First-principles data

[rev-vdW-DF2] solid C2H6Cl3NOSi (SMILES CN(C)O[Si](Cl)(Cl)Cl), molecular crystal, space group P21/c, Z = 8 in the primitive cell: average silicon–chlorine bond length = 2.043 Å, average silicon–oxygen bond length = 1.648 Å, closest intermolecular Cl···Cl contact = 3.37 Å, shortest intermolecular Cl···O distance = 3.15 Å, shortest intermolecular N···H distance = 2.75 Å
[rev-vdW-DF2] solid C3H9Cl3N2Si (SMILES CN(C)N(C)[Si](Cl)(Cl)Cl), molecular crystal, space group P21/c, Z = 4 in the primitive cell: average silicon–chlorine bond length = 2.061 Å, average silicon–nitrogen bond length = 1.682 Å, shortest intermolecular Cl···H distance = 2.84 Å, closest intermolecular Cl···Cl contact = 3.49 Å, shortest intermolecular N···H distance = 2.73 Å